Simulation summary

crystal & space group & theory & reflectance at 450 nm [%] & reflectance at 550 nm [%] & reflectance at 633 nm [%] & reflectance at 650 nm [%] \\
\hline
Ti$_4$CuN$_2$ & Cmcm, no. 63 & r2SCAN & 46 & 51 & 54 & 54 \\
Pd$_7$Cu$_4$Zn & P-3m1, no. 164 & r2SCAN & 54 & 61 & 64 & 64 \\